DFT results

Within r²SCAN, ScZrAs$_2$ (I4$_1$/amd) is found to have a λ at the reflectance dip of 750 nm and a reflectivity at the dip of 33 %.

Y$_2$PtGa (P4/mmm) was studied in r²SCAN, where its λ at the reflectance dip equals 410 nm and its reflectivity at the dip equals 41 %.